At the DFT (r2SCAN) level, Ca2MnGaS5 [Cmc21] (for T = 600 K) shows a κ-weighted median phonon group velocity for transport along the least conductive direction of 1.6 km s⁻¹ and a median τ of heat-carrying phonons along the direction of lowest κ of 3.8 ps. At the r2SCAN+rVV10 level, CoCrSe2 [Pmm2] (for T = 600 K) shows a κ-weighted median phonon group velocity for transport along the least conductive direction of 1.1 km s⁻¹ and a median τ of heat-carrying phonons along the direction of lowest κ of 25 ps. According to r2SCAN+rVV10, MgIn2Se4 [R-3m] (at 300 K) has a median heat-carrier speed in the most thermally conductive direction of 1.5 km s⁻¹ and a median τph (heat carriers, highest-κ direction) of 23 ps. At the r2SCAN+rVV10 level, Ga5P3Te3 [Pmm2] (for T = 600 K) shows a median heat-carrier speed in the most thermally conductive direction of 1.5 km s⁻¹ and a median τph (heat carriers, highest-κ direction) of 11 ps. According to r2SCAN+U, Ni3O4 [Cmmm] (for T = 300 K) has a κ-weighted median phonon group velocity for transport along the least conductive direction of 2.9 km s⁻¹ and a median τ of heat-carrying phonons along the direction of lowest κ of 23 ps. At the DFT (r2SCAN) level, TaSbO5 [C2/c] (for T = 300 K) shows a κ-weighted median phonon group velocity for transport along the least conductive direction of 1.7 km s⁻¹ and a median τ of heat-carrying phonons along the direction of lowest κ of 0.91 ps. At the r2SCAN+rVV10 level, 2H-tungsten diselenide [P63/mmc] (for T = 300 K) shows a κ-weighted median phonon group velocity for transport along the least conductive direction of 1.1 km s⁻¹ and a median τ of heat-carrying phonons along the direction of lowest κ of 110 ps. According to r2SCAN+rVV10, YBiSe3 [R3m] (for T = 600 K) has a median heat-carrier speed in the most thermally conductive direction of 1.3 km s⁻¹ and a median τph (heat carriers, highest-κ direction) of 7.7 ps.